[DFT-PBEsol] Co2Au6Ni in Fmmm: density of states within about 0.2 eV of the Fermi level = 1.171 states/eV per atom, spin polarisation near the Fermi level = -71.38 %, largest spin moment on one atom = 1.813 μB
[DFT (LDA)] Ga3AlPSb3 in R3m: density of states within about 0.2 eV of the Fermi level = 0.044 states/eV per atom
[N12] YCrRh6 in P4/mmm, on the lattice of YCrPt6: density of states within about 0.2 eV of the Fermi level = 1.026 states/eV per atom, largest spin moment on one atom = 0.000 μB
[TASK] Mo2VSe6 in C2/m: density of states within about 0.2 eV of the Fermi level = 0.389 states/eV per atom, spin polarisation near the Fermi level = 47.45 %, largest spin moment on one atom = 1.329 μB
[DFT-PBEsol] Ti2Fe2RhPdAl2 in P-4m2 (remark: doubtful): density of states within about 0.2 eV of the Fermi level = 0.494 states/eV per atom, spin polarisation near the Fermi level = 1.80 %, largest spin moment on one atom = 0.468 μB
[DFT (LDA)] VFeCoGe in P4mm: density of states within about 0.2 eV of the Fermi level = 1.193 states/eV per atom, mean Fermi velocity = 1.794 10⁵ m/s, spin polarisation near the Fermi level = 19.86 %, largest spin moment on one atom = 0.595 μB
[r2SCAN+rVV10] ZrPt3Ge2Si2 in Pm, constrained to the ZrNi3Ge2Si2 lattice: density of states within about 0.2 eV of the Fermi level = 0.367 states/eV per atom
[DFT-PBEsol] MnRh2Pt6 in C2/m (remark: not the ground state): density of states within about 0.2 eV of the Fermi level = 1.367 states/eV per atom, spin polarisation near the Fermi level = 27.36 %, largest spin moment on one atom = 3.434 μB
[vdW-DF3-opt2] TaV2Si6 in C222, biaxially strained by -1.5% in the (001) plane: density of states within about 0.2 eV of the Fermi level = 0.513 states/eV per atom, energy relative to the unstrained cell = 7.992 meV/atom, mean in-plane stress, positive in tension = -6.429 GPa
[MS2] CaAuO2 in Cmmm: density of states within about 0.2 eV of the Fermi level = 0.050 states/eV per atom
[TPSS] Nb2RuPt3Si4 in P-4m2, at 15 GPa: density of states within about 0.2 eV of the Fermi level = 0.512 states/eV per atom
[DFT-PBEsol] LaIrPtSi2 in P4/nmm: density of states within about 0.2 eV of the Fermi level = 0.361 states/eV per atom, shear modulus (Hill average) = 86.02 GPa, Young's modulus (Hill average) = 221.1 GPa, elastic constant C11 = 289.9 GPa, elastic constant C12 = 112.4 GPa, elastic constant C13 = 121.7 GPa
[DFT-r2SCAN] Zr4PtCu in I422, biaxially strained by -2% in the (100) plane: density of states within about 0.2 eV of the Fermi level = 1.002 states/eV per atom, energy relative to the unstrained cell = 7.206 meV/atom, mean in-plane stress, positive in tension = -2.903 GPa
[DFT-r2SCAN] DyNiAl2 in Cmcm: density of states within about 0.2 eV of the Fermi level = 0.932 states/eV per atom, spin polarisation near the Fermi level = -64.16 %, largest spin moment on one atom = 4.837 μB
[TASK] Ti6IrGa2 in P-62m: density of states within about 0.2 eV of the Fermi level = 0.951 states/eV per atom
[r2SCAN+rVV10] MgCdPt4Ga2 in Cmmm: density of states within about 0.2 eV of the Fermi level = 0.230 states/eV per atom
[DFT-r2SCAN] AgBi in Cmcm: density of states within about 0.2 eV of the Fermi level = 0.438 states/eV per atom, mean Fermi velocity = 9.749 10⁵ m/s
[HISS+SOC] Sc6PtS2 in P-62m: density of states within about 0.2 eV of the Fermi level = 0.639 states/eV per atom
[OFR2] CoNi2InSb in P-6m2, uniaxial strain ∥ [1-100]: -1.5%: density of states within about 0.2 eV of the Fermi level = 0.886 states/eV per atom
[DFT (LDA)] Ir5NiGe4 in Pm: density of states within about 0.2 eV of the Fermi level = 0.747 states/eV per atom
[MVS] CrCo3 in I4/mmm (remark: doubtful): density of states within about 0.2 eV of the Fermi level = 1.024 states/eV per atom, mean Fermi velocity = 3.170 10⁵ m/s, spin polarisation near the Fermi level = -67.03 %, largest spin moment on one atom = 2.666 μB
[GFN1-xTB (tight binding)] CoTi2S4 in C2/m, at 2 GPa (remark: doubtful: it relaxed to a cell whose proportions differ from the given one's by over 8%): density of states within about 0.2 eV of the Fermi level = 1.768 states/eV per atom
[GAM] In5CN4 in I4/m, biaxially strained by +2.25% in the (110) plane, cell otherwise fixed: density of states within about 0.2 eV of the Fermi level = 0.536 states/eV per atom
[DFT-HSE06] Ge2TeSe6 in C2/m: density of states within about 0.2 eV of the Fermi level = 0.070 states/eV per atom